First-principles data

Calculations on Co2AgSn4 [R-3m] with HSE06 hybrid DFT (remark: doubtful: it includes the strain energy of another functional's geometry) yield a ΔEf of 0.15 eV/atom.

With vdW-DF3-opt2, we obtain for ordered Cs0.75Rb0.25BaAs0.5Sb0.5 [I4mm, #107] (remark: doubtful: it includes the strain energy of another functional's geometry) a mixing energy relative to Cs2Ba2AsSb and Rb2Ba2AsSb in the P4mm structure of 0.222 meV atom⁻¹.